First-principles data

When an O atom (neighbours Ga at 1.85 Å (which has 4 O), Ga at 1.85 Å (4 O), Ga at 1.97 Å (5 O); 2.5 Å from the defect) at an O vacancy (charge 0; the missing O was bonded to 3 Ga; nearest metals Ga at 1.5 Å, Ga at 2.0 Å, Ga at 2.1 Å, In at 3.5 Å and Ga at 3.7 Å) in In-Ga-O in the amorphous phase (In:Ga at. ratio 1:5) (convolved with a 1 eV broadening function, energies calibrated on the observed peak of ZnO) is calculated with LAK with a full core hole on r2SCAN geometries (remark: not checked against measurements; a learned potential made the glass), the X-ray absorption cross-section σ at O K-edge peak 1 of 4 is 1.06 Mb, the cross section at the 2nd of 4 maxima in the O K-edge NEXAFS is 0.74 Mb, the peak absorption cross section σ_peak at the oxygen K edge (3rd peak out of 4) is 0.70 Mb and the cross section at the 4th of 4 maxima in the O K-edge XANES is 0.78 Mb.
We ran r2SCAN with a full core hole on an O atom (neighbours In at 2.05 Å (which has 5 O), In at 2.12 Å (5 O), In at 2.13 Å (6 O)) in amorphous In-Ga-Zn oxide (In:Ga:Zn = 2:1:1) (defect-free, quenched sample 6, 1 eV broadening, energy scale calibrated to ZnO's measured peak) (remark: not checked against measurements; a learned potential made the glass) and found that its X-ray absorption cross-section σ at O K-edge peak 1 of 4 is 1.03 Mb, its cross section at the 2nd of 4 maxima in the O K-edge NEXAFS is 0.88 Mb, its peak absorption cross section σ_peak at the oxygen K edge (3rd peak out of 4) is 0.62 Mb and its cross section at the 4th of 4 maxima in the O K-edge XANES is 0.31 Mb.